[PBE] Co5Pd (P-3m1, trigonal): density of states within about 0.4 eV of the Fermi level = 0.936 states/eV per atom, spin polarisation near the Fermi level = -56.44 %, largest spin moment on one atom = 1.770 μB